First-principles data

When a regular Si-Si bond with 2 added H atoms near the SiO2/Si0.75Ge0.25(001) interface, Si0.75Ge0.25 strained to Si (depth in Si0.75Ge0.25 = 1.6 Å, relative to interface 1) is calculated with DFT-r2SCAN (remark: one site in one model; the defect moves or rebonds away from this site; not checked against measurements), the binding energy (positive if bound) relative to 2 free H atoms (charge +2 before and after) is 4.47 eV.